Computed values

According to RPBE ΔSCF on r²SCAN+rVV10 geometries, a surface Ru atom (bonded to O and 9 Ru, and to C of the adsorbate; 1.1 Å below the adsorbate-free surface's top heavy atom; one of 2 alike) beside intact adsorbed 3-hexyne on Ru(0001), with a quarter layer of O in hcp hollows (2×2) (coverage 0.99 per nm²) (remark: its lab check passed, but had no case like this) has a Ru 3d5/2 core-level binding energy (CLBE, Fermi-level reference, aligned to one measured peak) of 280.10 eV and a Ru 3d5/2 binding energy shift relative to the substrate peak of 0.11 eV.

According to RPBE ΔSCF on r²SCAN+rVV10 geometries, a surface Ru atom (bonded to 6 Al and 4 Ru, and to 2 C of the adsorbate; 0.2 Å above the adsorbate-free surface's top heavy atom) beside intact adsorbed NiCp2 on clean RuAl(110) (surface coverage 1.00 nm⁻²) (remark: its lab check passed, but had no case like this; partly dissociated, with a bond stretched by over 18%; its calibration, in a metal, may not carry over) has a Ru 3d5/2 core-level binding energy (CLBE, Fermi-level reference, aligned to one measured peak) of 278.96 eV.